Computed values

* LaMg2AuGe in I4mm: DFT (r2SCAN) nearest neighbours (Au–Ge) 2.60 Å, nearest neighbours (Mg–Au) 2.70 Å, nearest neighbours (La–Ge) 3.25 Å
* V3Ru in Fm-3m: DFT (r2SCAN) nearest neighbours (V–Ru) 2.57 Å, nearest neighbours (V–V) 2.57 Å
* Ni2RhZn3 in Cmmm: DFT (r2SCAN) nearest neighbours (Ni–Zn) 2.46 Å, nearest neighbours (Rh–Zn) 2.52 Å
* Pb3In2Cl8 in C2/m: r2SCAN+rVV10 nearest neighbours (Pb–Cl) 2.84 Å, nearest neighbours (In–Cl) 2.95 Å
* C18H22Br4Hg2S2 in P-1: r2SCAN+rVV10 nearest neighbours (C–H) 1.08 Å, nearest neighbours (C–C) 1.39 Å, nearest neighbours (C–S) 1.81 Å, nearest neighbours (Hg–S) 2.54 Å, nearest neighbours (Hg–Br) 2.56 Å
* Ca2P in Fm-3m: r2SCAN+rVV10 nearest neighbours (Ca–P) 2.94 Å
* C4H6CuO6 in P21/c: r2SCAN+rVV10 nearest neighbours (H–O) 1.01 Å, nearest neighbours (H–C) 1.09 Å, nearest neighbours (C–O) 1.25 Å, nearest neighbours (Cu–O) 1.91 Å
* Hf3TaFe4 in P4/mmm: DFT (r2SCAN) nearest neighbours (Ta–Fe) 2.64 Å, nearest neighbours (Hf–Fe) 2.69 Å